r2SCAN run on potassium hexafluorotechnetate(IV) (K2TcF6) (P-3m1) finished: magnetic moment per atom = 0.0 Bohr magnetons per atom
r²SCAN+U run on bismuth chromite (BiCrO3) (R-3) finished: magnetic moment per atom = 0.0 Bohr magnetons per atom [experiment: BiCrO3 (C2/c): saturation moment per atom = 0.01 μB (in a saturating field, approximate weak net moment of antiferromagnet, below 120 K)]